Calculated properties

## Cd3(OH)2Cl4 (R-3m)
HSE06+D3 results
formation energy per atom: -1.17 eV atom⁻¹